Formula & Space group & Case & Theory & Remark & Result \\
\hline
bare hexagonal La2O3(0001) & - & reaction HfCl4 → HfCl3* + Cl* (dissociative adsorption), 1.20 nm² cell & HSE06-D3(BJ)//r²SCAN+rVV10 & not checked against measurements & ΔE$_{ads}$ before reaction (negative if bound) -3.34 eV; reaction energy from separated reactants to product -2.69 eV; reaction energy for the lowest-energy site found, from separated reactants to product -3.61 eV \\
F interstitial in 1:4:1 (In:Ga:Zn) amorphous In-Ga-Zn oxide & - & site occupied as fluoride at defect charge -1, F bound 1.84 Å from Ga and 2.44 Å from Zn, electron chemical potential at the CBM, ½F$_2$ reference state & DFT-r2SCAN & a learned potential made the glass; not checked against measurements; one site in one model & defect formation energy, q = -1 -3.88 eV \\
I⁻ formation from gas-phase SI$_2$⁻ by neutral loss of SI & - & - & ωB97M-V//ωB97X-D3(BJ) & not checked against measurements & ΔE$_{diss}$(0 K) 0.78 eV \\
aqueous equilibrium [TaO(OH)4(H2O)]⁻ + C6H8O7 ⇌ [Ta(C6H5O7)(OH)3]⁻ + 3 H2O & - & ligand, in any protonation state: citrate & r²SCAN-D4/SMD//B3LYP-D4 with 12 explicit outer waters & not checked against measurements, and ωB97M-V/SMD's mean absolute error on binding constants is 1.8 log units & log K at 25 °C 15.3 \\
m-zirconium dioxide & - & Cu atom occupying a Zr lattice site (CuZr), charge -2, spin 1/2, about C1 symmetry, nucleus: Zr with 7 O at 2.01 to 2.31 Å, 3.6 Å from the atom with the most spin & DD-PBE0 on HSE06 geometries & hardly checked against measurements for such a metal; the isotropic part lacks core polarization & axial hyperfine parameter b of ⁹¹Zr (defined by A∥ = a + 2b) -0.71 MHz \\
a-SiO$_2$ in the dried state (surface concentration of free OH: 1.4/nm²) with Si sites that are strained and exposed & - & (dimethylamino)trimethylsilane adsorbed, 1.45 nm² periodic slab model & transition-state theory on ωB97M-V//r²SCAN+rVV10 & not checked against measurements; one patch of a glass that a learned potential made; the slab has a lower form & activation energy for molecular desorption from the Arrhenius equation at 250 °C 1.77 eV; log10[k$_{des}$,mol (s⁻¹)] at 150 °C -1.3; log10[k$_{des}$,mol (s⁻¹)] at 250 °C 2.8; log10[k$_{des}$,mol (s⁻¹)] at 350 °C 5.5; log10[k$_{des}$,mol (s⁻¹)] at 450 °C 7.5 \\
gas-phase reaction Zr(MeCp)(NEtMe)3 → Zr(MeCp)(NEtMe)2 + NEtMe & - & - & PBE0-D3(BJ) & - & r(Zr-N), leaving ligand, reactant geometry 2.079 angstrom; total Wiberg-Mayer bond order to the leaving ligand 0.89; relaxed force constant of the dissociating bond 254 N/m; sum of Bader atomic charges over the leaving ligand in the reactant -0.61 e; electronic dissociation energy to frozen fragments 374 kJ mol⁻¹ \\
fcc Rh(001)/O (3.5 atoms/nm²)/fcc Rh(001) interface & - & bottom-to-top order, close-packed directions parallel & LAK + Landauer transport & the same calculation in r2SCAN missed its lab check on sharp joins of pure metals; an idealized interface & resistance-area product 0.149 fΩ m²; average electron reflection coefficient 26.4 %; specific Landauer conductance (per unit area) 1.770 ×10¹⁵ S/m² \\
scandium trialuminide & - & open ledge with line direction [11$\bar{2}$] on the (111)-oriented surface, L12 structure, unreconstructed, one layer high, from the vicinal (132) surface with terraces 5.8 Å wide, lowest-energy edge termination in PBEsol at midway chemical potentials, whose least coordinated atom is Sc with 6 neighbours, with 0.33 more Sc atoms per period than the crystal and its terraces would have & RPBE on rescaled PBEsol geometries & the same calculation in r2SCAN+rVV10 missed its lab check & step formation energy per period at chemical potentials midway between the elemental limits 1188 meV; step formation energy β per unit length (chemical potentials halfway between the elemental limits) 117.3 meV/Å; step energy per repeat unit under Al-rich conditions (Δμ_Al = 0 relative to elemental Al) 1478 meV; step energy per repeat unit under Sc-rich conditions (Δμ_Sc = 0 relative to elemental Sc) 899 meV \\
Co(CH$_3$N(CH$_3$)CH$_2$CHN(CH$_3$)CH$_3$) adsorbed at the (111) face of CoSi$_2$ with Si termination & - & - & rev-vdW-DF2 & - & d(C–C) in the adsorbate 1.50 angstrom \\
B2 PdBe & Pm$\bar{3}$m & - & LAK & not checked against measurements; the lattice has imaginary phonons at 295 K in one or more functionals & resistivity–mean free path product, constant-λ approximation 8.01 ×10⁻¹⁶ Ω m² \\
gaseous AlCl2(NH2) & - & name: amidodichloroaluminium & ωB97M-V//ωB97X-D3(BJ) & - & vertical IP 10.51 eV \\
a-Si$_3$N$_4$ slab terminated by NH$_2$ (4.3 nm⁻²) and NH (4.3 nm⁻²) & - & reaction N-H* + Hf(NO3)4 → N-Hf(NO3)3* + HNO3 at a full inhibitor layer of acetic acid (bound by AcOH + NH2* → C2H3O2* + NH3; 4.3 per nm²), less one molecule per cell,, lateral cell area 1.16 nm², under 10 Pa of gas & transition-state theory on r²SCAN+rVV10 & not checked against measurements; its edge-sharing tetrahedra may be unusually reactive; one patch of a glass that a learned potential made; the slab has a lower form; with estimated vibrations & Arrhenius activation energy for reaction from the adsorbed state (250 °C) 1.31 eV; log10 of the forward prefactor in s⁻¹ at 250 °C, with the adsorbed state as the initial state 13.1; log10(k/s⁻¹) from the adsorbed state at 250 °C 0.5; log10 k$_r$ (reverse reaction, k$_r$ in s⁻¹) at 250 °C 5.6; activation energy from the local Arrhenius slope for gaseous product desorption at 250 °C 0.56 eV; log10 of the attempt frequency for desorption of the volatile product in s⁻¹ at 250 °C 16.9 \\
interstitial N at the Σ3 (111)[1-10] symmetric tilt grain boundary in CsCl-type NiAl & - & most stable interstitial site, one solute atom per 0.57 nm² & DFT-r2SCAN & not checked against measurements & energy change on segregation from an interstitial site in bulk NiAl (negative if energetically favourable) -1.22 eV \\
a regular O atom near the interface of amorphous HfO2 on amorphous In3GaZn2O8 & - & 3.9 Å into the amorphous In3GaZn2O8 from interface 2, total charge +1, reaction: O-H → H on another O, sought towards the channel's middle & HISS + transition-state theory with a kT/h prefactor & one path at one site in one model; the products have a lower arrangement; not checked against measurements & log10 k$_r$ (s⁻¹, ZPE-corrected, T = 125 °C) 0.0; log10 k$_r$ (s⁻¹, ZPE-corrected, T = 400 °C) 5.5 \\
reaction Mo((CH3)3CN)(N(CH3)2)* → Mo((CH3)3CN)* + N(CH3)2* on Si-terminated hexagonal MoSi2(10-11) & - & - & r²SCAN+rVV10//rev-vdW-DF2 & this method puts whole depositions too far uphill & energy of reaction with all species adsorbed separately -0.55 eV \\
lone Ni atom on a substrate-free h-BN monolayer having a single vacancy at an N site & - & - & HSE06+rVV10 on r²SCAN+rVV10 geometries & not checked against measurements; leaving the opening costs more & activation energy for passing through the sheet from above, starting from the landing site 2.76 eV; out-of-plane diffusion barrier across the sheet from the bottom side, from the landing site 2.76 eV \\
the gas-phase dissociation VBr2 → VBr + Br & - & - & B2GP-PLYP-D3(BJ)//ωB97X-D3(BJ) & not checked against measurements & ΔE$_{diss}$(0 K) 4.15 eV \\
bare Ir(111) & - & O atom (in O2; bonded to O, and to Ir of the surface) of reacted O3 (split into O2 (on Ir) and O (on Ir)), coverage 0.98 per nm² & RPBE ΔSCF on r²SCAN+rVV10 geometries & not checked against measurements; other products may be lower & O 1s binding energy shift relative to O bonded to O in gas-phase O$_3$, after adding the work function of the adsorbate-free surface -5.72 eV \\
Mn substituting for Co at the coincidence interface of Si-terminated CoSi2(111) with β-Si3N4(0001) & - & substituting on the most compressed Co site, one solute atom per 0.49 nm², matched at 4:1 surface cells, rotated by 0°, Si3N4 strained by -1.2% and -1.2% & DFT-r2SCAN & not checked against measurements; an idealized interface, with no sites tried inside the Si3N4 & solute segregation energy, referenced to a substitutional site in bulk CoSi$_2$ (negative values favour segregation) -0.17 eV \\
m-phase Hf$_{0.5}$Zr$_{0.5}$O$_2$ (P21/c) with a carbon content of 6.25% of all cations & - & fully relaxed, single Hf$_{15}$Zr$_{15}$C$_2$O$_{64}$ SQS & DFT (LDA) & not checked against measurements & shortest cell edge in the pseudocubic setting 5.101 angstrom; median of the three pseudocubic lattice parameters 5.114 angstrom; length of the longest pseudocubic cell edge 5.259 angstrom \\
polar orthorhombic (Pca21) Hf$_{0.5}$Zr$_{0.5}$O$_2$ with Sc on 6.25% of the cation sites and compensating vacancies on 1.56% of the O sites & - & +3% biaxially strained (001) film, disorder represented by a single Hf$_{15}$Zr$_{15}$Sc$_2$O$_{63}$ SQS, concerted polarization flip via Pbcm as the oxygens pass between cations from one side of their plane to the other & r²SCAN+rVV10 & not checked against measurements & polarisation switching barrier 157.7 meV per formula unit; energy of the switched state relative to the initial state, with the dopant sites unchanged 3.2 meV per formula unit; half of the polarisation reversal 2P_s along the c-axis 71.8 μC/cm2 \\
single Sr adatom on suspended graphene with a tetravacancy made by removing one C atom and its three neighbours, each of its 6 edge atoms terminated by one H & - & - & HSE06+rVV10 on r²SCAN+rVV10 geometries & the same calculation in r2SCAN+rVV10 missed its lab check & depth of the deepest binding site below the free-atom energy (positive if bound) 2.31 eV; transition-state energy for penetration relative to the free atom -1.42 eV; energy change from an adatom on the pristine sheet to the most stable site -1.30 eV; relative energy of the pass-through transition state (zero: adatom on pristine sheet) -0.41 eV \\
gas-phase reaction CH3CH2NHCH3 → CH3CH2NH + CH3 & - & - & ωB97M-V//PBE0-D3(BJ) & not checked against measurements & molar enthalpy of reaction at 298 K 339.3 kJ mol⁻¹ \\